| formula | case | method | remark | Fermi-referenced Cu 2p3/2 XPS binding energy calibrated to a single measured peak [eV] | Cu 2p3/2 core-level shift with respect to the substrate line [eV] |
|---|---|---|---|---|---|
| bare Cu(111) slab | surface Cu atom (bonded to 9 Cu, and to O of the adsorbate; 0.1 Å above the adsorbate-free surface's top heavy atom; one of 2 alike) beside intact adsorbed hexafluoroacetylacetone (enol), coverage 1.14 × 10¹⁴ cm⁻² | PBEsol ΔSCF on r2SCAN+rVV10 geometries | its lab check passed, but had no case like this | 932.42 | -0.39 |